{"formula": "SrRhGe₂(131) slab", "sg": "Cmcm", "xc": "DFT (r2SCAN)", "remark": "perhaps lowered by a distortion", "surface energy σ [J/m2]": 0.88}
{"formula": "ThSn₂(001) slab", "sg": "Cmcm", "xc": "r²SCAN+rVV10", "surface energy σ [J/m2]": 1.15}
{"formula": "PaSc₃Os₄(211) slab", "sg": "Im3̄m", "xc": "DFT (r2SCAN)", "surface energy σ [J/m2]": 2.19}
{"formula": "V5Si3", "sg": "I4/mcm", "case": "(111) surface", "xc": "DFT (r2SCAN)", "surface energy σ [J/m2]": 2.59}
{"formula": "Zr₄CN(211) slab", "sg": "Imma", "xc": "DFT (r2SCAN)", "surface energy σ [J/m2]": 2.04}
{"formula": "Ca3Bi4", "sg": "Fdd2", "case": "(100) surface", "xc": "DFT (r2SCAN)", "surface energy σ [J/m2]": 0.49}
{"formula": "Mn₃Co(010) slab", "sg": "Cmcm", "xc": "DFT (r2SCAN)", "surface energy σ [J/m2]": 1.88}
{"formula": "Cd₄TeSe₃(001) slab", "sg": "I4̄2m", "xc": "r²SCAN+rVV10", "surface energy σ [J/m2]": 0.53}
{"formula": "C40 NbSi2", "sg": "P6222", "case": "(10-10) surface", "xc": "DFT (r2SCAN)", "surface energy σ [J/m2]": 2.27}
{"formula": "Mn5Ga2Si", "sg": "Cmcm", "case": "(001) surface", "xc": "DFT (r2SCAN)", "surface energy σ [J/m2]": 1.44}
{"formula": "KCuZrTe3", "sg": "Cmcm", "case": "(001) surface", "xc": "DFT (r2SCAN)", "remark": "perhaps lowered by a distortion", "surface energy σ [J/m2]": 0.25}
{"formula": "alpha-Mg₂V₂O₇(101̄) slab", "sg": "P2₁/c", "xc": "r²SCAN+rVV10", "surface energy σ [J/m2]": 0.86}
{"formula": "LiNiVO₄(210) slab", "sg": "P4₁22", "xc": "r²SCAN+U", "surface energy σ [J/m2]": 1.07}
{"formula": "Mg₃MnRh₄(010) slab", "sg": "Pmmm", "xc": "DFT (r2SCAN)", "surface energy σ [J/m2]": 1.79}
{"formula": "TiMo₃(110) slab", "sg": "Immm", "xc": "DFT (r2SCAN)", "surface energy σ [J/m2]": 3.03}
{"formula": "Li₂TiTeO₆(112) slab", "sg": "Pnn2", "xc": "DFT (r2SCAN)", "surface energy σ [J/m2]": 1.11}